Simulation summary

* Al(CH3CH(CH2)CH3)2(iPr-amd) adsorbed on Al/Cu-terminated η2-CuAl(001) (axes b < c < a), iPr-amd: N,N'-diisopropylacetamidinate: rev-vdW-DF2 (remark: some starts fell apart, so it may be short-lived) minimum adsorbate–surface C–Al distance 2.10 angstrom, minimum adsorbate–surface N–Al distance 2.02 angstrom, maximum Al-C bond length within the adsorbate 2.51 angstrom, longest intra-adsorbate C-C bond length 1.55 angstrom, maximum Al-N bond length within the adsorbate 2.00 angstrom, maximum C-N bond length within the adsorbate 1.58 angstrom